V (Im-3m), F(i) migration; PBEsol on rescaled r²SCAN geometries (remark: not checked against measurements; run without spin, though r2SCAN would give the crystal moments); migration energy for three-dimensional diffusion excluding zero-point energy: 0.67 eV; E_m for 3D diffusion (incl. r2SCAN ZPE): 0.66 eV
Re (P6_3/mmc), N(i) migration; PBEsol on rescaled r²SCAN geometries (remark: the same calculation in r2SCAN missed its lab check on diffusivities); migration energy for three-dimensional diffusion excluding zero-point energy: 2.03 eV; E_m for 3D diffusion (incl. r2SCAN ZPE): 2.01 eV
Ti5Si3 (P63/mcm), B migration by the interstitial mechanism; RPBE on rescaled r²SCAN geometries (remark: not checked against measurements); migration energy for three-dimensional diffusion excluding zero-point energy: 3.07 eV; E_m for 3D diffusion (incl. r2SCAN ZPE): 3.04 eV
MoP (P-6m2), O migration by the interstitial mechanism; r²SCAN+rVV10 on rescaled r²SCAN geometries (remark: not checked against measurements); migration energy for three-dimensional diffusion excluding zero-point energy: 2.39 eV; E_m for 3D diffusion (incl. r2SCAN ZPE): 2.37 eV
Al3Ru2 (I4/mmm), Br(i) migration; PBEsol on rescaled r²SCAN geometries (remark: not checked against measurements; the small cell strains the interstitial, raising its energy; the small cell strains the saddle, raising its energy; reaching this path from the most stable site may cost more); migration energy for three-dimensional diffusion excluding zero-point energy: 2.98 eV; E_m for 3D diffusion (incl. r2SCAN ZPE): 2.97 eV
TiC (Fm-3m), Cl(i) migration, at rest Cl takes a site of C and pushes that atom out; DFT (r2SCAN) (remark: not checked against measurements; the lowest interstitial has a host atom off its site, which may take a high barrier to reach; the small cell strains the saddle, raising its energy; a lower path may have been missed); migration energy for three-dimensional diffusion excluding zero-point energy: 5.98 eV; ZPE-corrected migration barrier for 3D diffusion: 5.96 eV
Al2Pt (Fm-3m), C(i) migration, at rest C takes a site of Pt and pushes that atom out; RPBE on rescaled r²SCAN geometries (remark: not checked against measurements; the lowest interstitial has a host atom off its site, which may take a high barrier to reach; in the undisturbed crystal it would dissolve less, bind to vacancies more strongly and perhaps move faster); migration energy for three-dimensional diffusion excluding zero-point energy: 1.24 eV; E_m for 3D diffusion (incl. r2SCAN ZPE): 1.23 eV
Cu (Fm-3m), Br(i) migration, on the way Br takes a site of Cu and pushes that atom out; RPBE on rescaled r²SCAN geometries (remark: not checked against measurements; the small cell strains the interstitial, raising its energy; the small cell strains the saddle, raising its energy; one hop wasn't confirmed by a DFT saddle, so a barrier may be higher); migration energy for three-dimensional diffusion excluding zero-point energy: 0.29 eV; E_m for 3D diffusion (incl. r2SCAN ZPE): 0.26 eV
W (Pm-3n), Cl(i) migration; DFT (r2SCAN) (remark: not checked against measurements); migration energy for three-dimensional diffusion excluding zero-point energy: 1.02 eV; ZPE-corrected migration barrier for 3D diffusion: 1.00 eV
AlTiN2 (I4_1/amd), He(i) migration; PBEsol on rescaled r²SCAN geometries (remark: not checked against measurements); migration energy for three-dimensional diffusion excluding zero-point energy: 0.46 eV; E_m for 3D diffusion (incl. r2SCAN ZPE): 0.43 eV